Simulation summary

According to rev-vdW-DF2, the reaction Al(hfac)(CH3)* → Al(CH3)* + hfac* on Ru(0001) (hfac: hexafluoroacetylacetonate) (remark: this method puts whole depositions too far uphill) has an energy change of the surface reaction, each species adsorbed on its own of 1.01 eV.

At the rev-vdW-DF2 level, the reaction Mo(PhMe)2* + O* → Mo(PhMe)* + cyclo[C(CH3)(O)CHCHCHCHCH]* on Mo(110) (remark: this method puts whole depositions too far uphill) shows an energy change of the surface reaction, each species adsorbed on its own of -1.54 eV.